Computed values

Within HSE06@PBE, ordered In0.4Al0.4Ga0.2P [C2] (at the lattice parameters of In2Al2GaAs5) is found to have a computed smallest valence-to-conduction band gap at the same k-point of 1.795 eV.